Computed values

chalcopyrite ZnGeAs2 (I-42d), +0.8% uniaxial strain along [100] by TM -> calculated minimum direct band gap 0.417 eV; vs measured: unstrained ZnGeAs2 (I-42d): band gap = 1.15 eV
TiCoRhSi (Cmmm), -1% biaxial strain in the (001) plane by PET-OMat-S (machine-learned potential) -> volume per atom 12.7 Å^3/atom
C5H5F3GaN (P21/c) by PET-MAD-S 1.6+D3(BJ) (machine-learned potential) -> heat of formation -0.77 eV/atom
Fe2 Ga2 Ir2 Nb1 Zr1 (P-4m2) by DFT-r2SCAN -> DOS near E_F (about ±0.2 eV) 0.302 states/eV per atom, spin polarization ratio near the Fermi energy 72.56 %, maximum atom-resolved spin moment 0.880 Bohr magnetons
perovskite KZnF3 (Pm-3m), +2.4% biaxial strain in the (110) plane by WC (remark: doubtful) -> hole effective mass (harmonic mean over directions) 1.114 mₑ
HfFePd6 (P4/mmm), -0.8% biaxial strain in the (001) plane by DFT-PBEsol -> DOS near E_F (about ±0.2 eV) 0.517 states/eV per atom, spin polarization ratio near the Fermi energy -20.84 %, maximum atom-resolved spin moment 3.342 Bohr magnetons, MCA energy (positive for easy-axis anisotropy) 0.016 meV per atom, uniaxial magnetocrystalline anisotropy constant K_u (positive for easy axis) 0.177 MJ/m³, orbital moment m_orb of the most strongly magnetic element 0.081 Bohr magnetons
Ag3 F7 V1 (Cm), on the lattice of Ag3MnF7 by DFT-PBEsol -> calculated E_g 0.00 eV
Li2 Mn1 Se4 Si1 (I-42m) by DFT-PBEsol -> volume per atom 22.6 Å^3/atom
ReMoTe4, sheet by rSCAN -> work function Φ 4.51 eV
Ga1 Li2 Se4 Tl1 (I-42m) by DFT-r2SCAN -> hole effective mass (harmonic mean over directions) 0.405 mₑ
C5H5FBrN (P21/m) by r2SCAN+D4 (remark: doubtful) -> hole effective mass (harmonic mean over directions) 2.558 mₑ
Y3TiCo8 (R3m), at 5 GPa by PET-OMat-S (machine-learned potential) -> volume per atom 13.8 Å^3/atom